Calculated properties

formula & symmetry & system & functional & remark & result \\
\hline
RuPt & R-3m & (11-20) surface, 4.1 Å film & r²SCAN & - & work function 5.03 eV \\
Hf$_{8}$Si & I4/mmm, tetragonal & - & GGA-PBEsol & - & elastic stiffness coefficient c$_{33}$ 158.8 GPa; elastic stiffness coefficient c$_{44}$ 74.97 GPa; VRH Poisson's ratio 0.313; polycrystalline longitudinal sound velocity 3.735 km s⁻¹; transverse sound velocity v$_{t}$ of the polycrystalline aggregate 1.950 km s⁻¹; Debye temperature from elastic wave velocities 238.3 K \\
KAgReCl$_{6}$ & P312, trigonal & - & HSE & - & E$_{f}$ -1.04 eV atom⁻¹ \\
GeTiTe$_{3}$ & - & $\mathrm{V_{Ti}}^{0}$ center in a sheet, 30-atom cell & GGA-PBEsol & - & average DOS within approximately ±0.4 eV of the Fermi level 0.482 states/eV per atom; net spin magnetic moment per cell 0.000 μ_B; highest spin moment of any atom 0.000 μ_B \\
Ti$_{2}$NbB$_{4}$(010) & Immm, orthorhombic & 8.1 Å film & v2-sregTM & - & work function 4.55 eV \\
Ca$_{2}$Ru$_{3}$CoGe$_{4}$ & P-4m2, tetragonal & $\mathrm{Os_{Ru}}$ center (site 1 of 3), 1 in 9 & r²SCAN & - & average DOS within approximately ±0.4 eV of the Fermi level 0.536 states/eV per atom \\
stannite-type Cu$_{2}$HgGeS$_{4}$ & - & $\mathrm{Te_{S}}$ center, 1 in 16 & PET-MAD-S 1.6+D3(BJ) (machine-learned potential) & - & substitutional energy 0.97 eV \\
Ag$_{2}$InGaSe$_{2}$Te$_{2}$ & C2, monoclinic & $\mathrm{Br_{Se}}$ center, 1 in 8 & r²SCAN & - & substitutional energy 0.71 eV \\
CsSrBiBr6 & P312 & - & r²SCAN & - & elastic stiffness coefficient c$_{33}$ 7.47 GPa; elastic stiffness coefficient c$_{44}$ 4.73 GPa; VRH Poisson's ratio 0.344; polycrystalline longitudinal sound velocity 1.918 km s⁻¹; transverse sound velocity v$_{t}$ of the polycrystalline aggregate 0.936 km s⁻¹; Debye temperature from elastic wave velocities 87.86 K \\
SrCa2Au3 & P4/mmm & (110) surface, 7.7 Å film & HISS & doubtful: it includes the strain energy of another functional's geometry & surface energy σ 0.60 J/m2 \\
Zr$_{3}$NbC$_{2}$N$_{2}$(11-20) & P-6m2, hexagonal & 7.9 Å film & GGA-PBEsol & - & average DOS within approximately ±0.2 eV of the Fermi level 0.504 states/eV per atom \\
Pd$_{2}$Au$_{7}$CuSn$_{6}$ & Pm, monoclinic & $\mathrm{Ag_{Au}}$ center (site 6 of 7), 1 in 14 & HSE & - & substitutional energy 0.11 eV \\
PtTe & P42/mmc & (101) surface, 13.6 Å film & HISS & - & computed minimum direct band gap 1.236 eV \\
Sr$_{2}$NiO$_{3}$Cl & - & (100) film, about 8 Å thick & HSE & - & highest spin moment of any atom 1.044 μ_B \\
Pd$_{3}$CuZn(001) & Cmcm, orthorhombic & 6.1 Å film & GGA-PBEsol & - & average DOS within approximately ±0.2 eV of the Fermi level 0.702 states/eV per atom \\
K$_{2}$Sn$_{3}$Te$_{5}$ & C2/m, monoclinic & - & BEEF-vdW & doubtful: it includes the strain energy of another functional's geometry & E$_{f}$ -0.52 eV atom⁻¹ \\
HfNbSn$_{2}$S$_{8}$ & P3m1, trigonal & vanadium at the Sn position (site 2 of 2), 1 in 6 & rVV10 & - & average DOS within approximately ±0.4 eV of the Fermi level 0.249 states/eV per atom; highest spin moment of any atom 0.411 μ_B \\
V$_{3}$WRu$_{2}$ & - & (010) film, about 13 Å thick ({110} on the underlying cubic axes), with Fe for the outermost Ru & r²SCAN & doubtful: the cells may be in different spin or electronic states, so their differences needn't come from the stated change & average DOS within approximately ±0.2 eV of the Fermi level 0.754 states/eV per atom \\
rhenium triiodide & P2$_{1}$/m, monoclinic & $\mathrm{S_{I}}$ center (site 3 of 6), 1 in 18 & SOGGA & doubtful: it includes the strain energy of another functional's geometry & substitutional energy 0.83 eV \\
cobalt indate & Fd-3m, cubic & $\mathrm{V_{Co}}^{0}$ center, 28-atom cell & HSE & doubtful & computed largest E$_{g}$ near the Fermi energy 1.776 eV \\
HRhS$_{2}$ & Pmn2$_{1}$, orthorhombic & sheet, 3 layers & HSE06+D3 & doubtful: the k-points may have missed a band edge, or a crossing of bands & ionization potential 6.11 eV \\
V$_{4}$AgTe$_{8}$(001) & F-43m, cubic & 16.3 Å film & r²SCAN & - & surface energy σ 0.30 J/m2 \\
HfZrSn2Se8 & P-1 & - & r²SCAN & doubtful: it includes the strain energy of another functional's geometry & E$_{f}$ -0.94 eV atom⁻¹ \\
La$_{5}$Ga$_{2}$(001) & C2/c, monoclinic & 8.7 Å film & r²SCAN & - & average DOS within approximately ±0.2 eV of the Fermi level 1.139 states/eV per atom \\
Mg3Rh3In & R-3m & neutral In interstitial, 28-atom cell, from the pure elements & HSE & doubtful: it includes the strain energy of another functional's geometry & energy of formation -0.81 eV \\
MgLa$_{2}$GeO$_{6}$ & R-3, rhombohedral & $\mathrm{Eu_{La}}$ center, 1 in 6 & GGA-PBEsol & - & substitutional energy 1.74 eV \\
Hf$_{3}$TiSe$_{5}$Te$_{3}$ & P3m1, trigonal & - & HSE06+D3(BJ) & - & average DOS within approximately ±0.4 eV of the Fermi level 0.198 states/eV per atom; G$_{H}$ 30.92 GPa; E$_{Hill}$ 73.73 GPa; elastic stiffness coefficient c$_{11}$ 108.6 GPa; elastic stiffness coefficient c$_{12}$ 18.77 GPa; elastic stiffness coefficient c$_{13}$ 13.57 GPa \\
CoNi$_{2}$ & Immm, orthorhombic & - & DFT-LDA & - & net magnetization 0.94 Bohr magnetons per atom \\
In$_{4}$AlPAs$_{4}$ & I-4m2, tetragonal & $\mathrm{Si_{As}}$ center (next to 2 Al and 2 In), 1 in 12 & GGA-PBEsol & doubtful: it relaxed to a cell whose proportions differ from the given one's by over 8% & substitutional energy 1.70 eV \\
CoIrRu$_{16}$ & C2/m, monoclinic & - & rSCAN & - & average DOS within approximately ±0.4 eV of the Fermi level 1.057 states/eV per atom \\
La9Co2Sn3 & P-3m1 & neutral La vacancy (13-fold site), 28-atom cell, from the pure elements & HSE & doubtful: it includes the strain energy of another functional's geometry & energy of formation 1.26 eV \\
Cs2KNiF6 & Fm-3m & (110) surface, 9.4 Å film & HSE & - & net magnetization 0.17 Bohr magnetons per atom \\